Compound & Space group & Case & Functional & Distance from the Cu atom to its nearest neighbour, O (charge +3) [Å] & Displacement of the Cu atom from the lattice site (charge +3) [Å] & Distance from the Cu atom to its nearest neighbour, O (charge +2) [Å] & Displacement of the Cu atom from the lattice site (charge +2) [Å] & Distance from the Cu atom to its nearest neighbour, O (charge +1) [Å] & Displacement of the Cu atom from the lattice site (charge +1) [Å] \\
\hline
HfZrO4 & P21 & Cu on Zr's site, an ordered alloy & DFT (r2SCAN) & 1.81 & 0.80 & 1.84 & 0.54 & 1.93 & 0.46 \\